| formula | case | functional | remark | E_ads = E(surface + reactant) − E(surface) − E(reactant) [eV] | ΔE_rxn from isolated reactants to product [eV] |
|---|---|---|---|---|---|
| H-covered Si(110) with one adatom bound to each topmost Si | etch step (*Si)(*SiH)2SiH + HBr(g) → (*SiH)2SiHBr + *SiH (HBr breaking the Si-Si back bond), simulation cell of 1.25 nm² | rev-vdW-DF2//r2SCAN+rVV10 | not checked against measurements | -0.16 | -0.44 |